InGa5NAs5 (P3m1); PBE+D3 (remark: doubtful: it includes the strain energy of another functional's geometry); formation enthalpy -0.15 eV per atom
hexagonal GaN, -2% [1-100] uniaxial strain; GFN1-xTB (tight binding); lowest optical-branch frequency at the BZ center (negative for an imaginary mode) 97.23 cm⁻¹